{"compound": "amorphous form of InGaZnO4", "system": "O atom (neighbours Ga at 1.78 Å (which has 3 O), Ga at 1.89 Å (6 O), Zn at 1.95 Å (4 O); 3.06 Å from the defect) at an O vacancy (charge +1; the missing O was bonded to 2 Ga and 1 Zn; nearest metals Ga at 1.7 Å, Ga at 1.8 Å, Zn at 2.0 Å, In at 3.7 Å and Zn at 3.8 Å)", "method": "HSE06 on r²SCAN geometries", "remark": "not checked against measurements; a learned potential made the glass; this form is never the stable one in HSE06", "A_iso(¹⁷O) [MHz]": -34.1, "principal ¹⁷O hyperfine coupling constant of smallest magnitude [MHz]": -24.3, "¹⁷O hyperfine coupling Ayy (intermediate-magnitude principal value) [MHz]": -24.5, "¹⁷O hyperfine principal value (largest in magnitude) [MHz]": -53.3}
{"compound": "amorphous phase of In-Ga-Zn-O with 4:2:3 cation stoichiometry", "system": "O atom (neighbours Ga at 1.87 Å (which has 3 O), Zn at 2.08 Å (5 O), In at 2.12 Å (6 O), In at 2.28 Å (6 O); 3.2 Å from the defect) at an O vacancy (charge +1; the missing O was bonded to 1 In, 1 Ga and 1 Zn; nearest metals Ga at 1.9 Å, Zn at 2.4 Å, In at 2.5 Å, Zn at 2.9 Å and In at 3.5 Å)", "method": "r2SCAN", "remark": "not checked against measurements; a learned potential made the glass; it may ionize in a larger cell; this form is never the stable one in HSE06", "A_iso(¹⁷O) [MHz]": -50.8, "principal ¹⁷O hyperfine coupling constant of smallest magnitude [MHz]": -42.8, "¹⁷O hyperfine coupling Ayy (intermediate-magnitude principal value) [MHz]": -43.1, "¹⁷O hyperfine principal value (largest in magnitude) [MHz]": -66.4}
{"compound": "amorphous Ga2O3", "system": "O atom (neighbours Ga at 1.82 Å (which has 4 O), Ga at 1.83 Å (4 O); H at 2.03 Å; 2.03 Å from the defect) with the most spin in its sphere at interstitial H (charge 0; as H on metal; nearest metals Ga at 1.8 Å, Ga at 2.2 Å, Ga at 2.6 Å, Ga at 2.8 Å and Ga at 3.4 Å)", "method": "r2SCAN", "remark": "a learned potential made the glass; this form is never the stable one in HSE06", "A_iso(¹⁷O) [MHz]": -47.0, "principal ¹⁷O hyperfine coupling constant of smallest magnitude [MHz]": 15.0, "¹⁷O hyperfine coupling Ayy (intermediate-magnitude principal value) [MHz]": 17.0, "¹⁷O hyperfine principal value (largest in magnitude) [MHz]": -172}
{"compound": "amorphous phase of In-Ga-Zn-O with 1:2:1 cation stoichiometry", "system": "O atom (neighbours Ga at 1.89 Å (which has 4 O), Zn at 2.06 Å (4 O), In at 2.13 Å (6 O), Zn at 2.28 Å (5 O); 2.31 Å from the defect) at interstitial H (charge 0; as H on metal; nearest metals Zn at 1.7 Å, Ga at 2.3 Å, Ga at 2.6 Å, Ga at 2.9 Å and Ga at 3.0 Å)", "method": "HSE06 on r²SCAN geometries", "remark": "a learned potential made the glass; this form is never the stable one in HSE06", "A_iso(¹⁷O) [MHz]": -55.9, "principal ¹⁷O hyperfine coupling constant of smallest magnitude [MHz]": -38.2, "¹⁷O hyperfine coupling Ayy (intermediate-magnitude principal value) [MHz]": -38.5, "¹⁷O hyperfine principal value (largest in magnitude) [MHz]": -91.0}